compound & symmetry & case & functional & remark & ΔV/V0 [%] \\
\hline
CaYB2S6 & R-3 & at 1.5 GPa & r²SCAN & - & -2.924 \\
Zn2CuMgO4 & I-42m & at 6 GPa & r²SCAN & - & -3.856 \\
Al2Ti6O & P-3m1 & at 3 GPa & r²SCAN & - & -2.032 \\
Nb2WS6 & P-6m2 & at 1 GPa & r2SCAN+D3(BJ) & - & -2.169 \\
carbon ditelluride & P42/mnm & at 1 GPa & HSE06+D3 & - & -15.87 \\
FeCo5Al4 & P4/mmm & at 5 GPa & PBEsol & - & -2.389 \\
InS & P63/mmc & at 2 GPa & HSE06+D3 & - & -6.705 \\
IrCo8 & I4/mmm & at 4 GPa & PBEsol & - & -1.465 \\
BeSe & P63/mmc & at 8 GPa & HSE06 & - & -6.967 \\
SnCs2Cl2At2 & I4/mmm & at 0.5 GPa & HSE06 & - & -3.629 \\
FeLaCN & P4/nmm & at 10 GPa & r²SCAN & - & -4.566 \\
MnBeS2 & I-42d & at 1.5 GPa & r²SCAN & - & -1.852 \\
Sn3MgO4 & P4mm & at 0.5 GPa & r2SCAN+D3(BJ) & - & -2.006 \\
C2H6N10O2 & P-1 & at 3 GPa & HSE06+D3 & doubtful: two programs disagree under rVV10 & -11.68 \\
antimony pentachloride & P63/mmc & at 1.5 GPa & HSE06+D3 & - & -13.23 \\
Sn3Si3C4Ge2 & P3m1 & at 4 GPa & r2SCAN+rVV10 & - & -4.048 \\
Al8Rh2Eu2SiGe3 & I4mm & at 16 GPa & PBEsol & - & -11.95 \\
Co3AgAl4 & P4/mmm & at 6 GPa & r²SCAN & - & -3.513 \\
Ti2WSi2C5 & R3m & at 5 GPa & r²SCAN & - & -2.334 \\
NiMoV2 & P4/mmm & at 1.5 GPa & r²SCAN & - & -0.660 \\
Zn2Ag3F7 & I4/mmm & at 16 GPa & r²SCAN & - & -12.50 \\
Al3Sc9N2 & P-3m1 & at 12 GPa & r²SCAN & - & -10.16 \\
GaIn7Te3Se5 & P3m1 & at 1.5 GPa & HSE06+D3 & - & -6.217 \\
SnZn3Cu12 & P4/mmm & at 16 GPa & r²SCAN & - & -8.641 \\